We ran HSE06 hybrid DFT on a threefold-coordinated Si atom (two Si neighbors, one O neighbor, one dangling bond) near the substrate interface in Si(001)/SiO2/HfO2 model 2 (0.5 Å into the Si from interface 1, the upper (001) face of Si against SiO2, total charge 0, reaction: Si• + H2 → Si-H + H) (remark: one path at one site in one model; the released atom ends up bonded, not free; this method missed its lab check) and found that its forward energy barrier is 0.87 eV, its activation energy for the reverse reaction, E_a,r is 1.88 eV and its ΔE = E_final − E_initial is -1.01 eV.
We ran HISS on a Si dangling bond back-bonded to three Si atoms near the Al2O3/Si(001) interface (0.9 Å into the Si from interface 1, the upper (001) face of Si against Al2O3, total charge +1, reaction: Si-H + H on an anion → bare Si + H2) (remark: one path at one site in one model; a doubtful saddle; no saddle lies above both ends; the same calculation in HSE06 missed its lab check) and found that its forward energy barrier is 2.19 eV.
When a Si dangling bond (backed by two Si and one O) near the interface of Hf0.5Zr0.5O2/SiO2 on Si(001) (0.5 Å into the Si from interface 4, the lower (001) face of Si against SiO2, total charge 0, reaction: Si• + H2 → Si-H + H) is calculated with r2SCAN meta-GGA (remark: one path at one site in one model; the released atom ends up bonded, not free; the same calculation in HSE06 missed its lab check), the forward energy barrier is 1.08 eV, the activation energy for the reverse reaction, E_a,r is 1.44 eV and the ΔE = E_final − E_initial is -0.36 eV.
When Si dangling bond back-bonded to two N and one O near the Si2N2O/Si(001) interface (3.4 Å into the amorphous Si2N2O from interface 2, total charge 0, reaction: Si-F + H2O → Si-OH + HF) is calculated with r2SCAN+rVV10 (remark: one path at one site in one model; not checked against measurements), the forward energy barrier is 1.47 eV.